{"compound": "Mn1 Te1", "space_group": "Cmc2_1, no. 36", "lab value": "Mn1 Te1 (NiAs type, P63/mmc): ordered moment 5 μB (for Mn)", "method": "PBEsol", "maximum site-projected spin moment [Bohr magnetons]": 4.008}